First-principles data

Task: estimate the optPBE-vdW result for the lanthanum yttrium antimonide La3YSb4 in Cmmm.
Answer: density of electronic states g(E) within roughly 0.4 eV on either side of the Fermi level 0.171 states/eV per atom

Task: estimate the r2SCAN+rVV10 result for the Fe-Co-Pt-Ni compound Fe6CoPtNi4 in Cm.
Answer: density of electronic states g(E) within roughly 0.4 eV on either side of the Fermi level 0.741 states/eV per atom, spin polarisation near the Fermi level -64.07 % and maximum spin magnetic moment on a single atom 3.033 μ_B

Q: What does HSE06 give for P at the N position (P_N) in V3AsN in Cmcm (1 in every 6 substituted) (remark: doubtful: the cell isn't fully relaxed)?
A: The density of electronic states g(E) within roughly 0.4 eV on either side of the Fermi level is 0.499 states/eV per atom.

Task: estimate the PBEsol result for a neutral C-on-Si antisite (site 1 of 3) in Si6C5Ge in P-4m2 (48-atom cell) (remark: doubtful: the cells may differ in a second way, such as a distortion that only some of them made, so their differences needn't come from the stated change).
Answer: density of electronic states g(E) within roughly 0.4 eV on either side of the Fermi level 0.104 states/eV per atom